Within r2SCAN+U+rVV10 shifted to the HSE06 gap, Co(H<sub>2</sub>PO<sub>4</sub>)<sub>2</sub>·2H<sub>2</sub>O [P2<sub>1</sub>/c] is found to have a threshold energy for direct absorption of 1 per micrometer of 5.59 eV, a calculated absorption onset energy minus bandgap of 0.47 eV, a threshold energy for direct absorption of 10 per micrometer of 7.51 eV, a linear absorption coefficient (direct transitions, 589 nm) of 0.00 per μm and an ideal solar cell efficiency for a 0.5 μm thick absorber with direct absorption only of 0.0 %.
Bi<sub>2</sub>CuF<sub>12</sub> (bismuth copper fluoride) [P-1] was studied in r2SCAN+rVV10, where its energy above the hull (EAH) equals 13 meV/atom, its cohesive energy of the solid equals 3.31 eV/atom, its crystallographic density D<sub>x</sub> equals 5.93 g/cm3 and its ΔE<sub>f</sub> with SOC equals -1.916 eV/atom.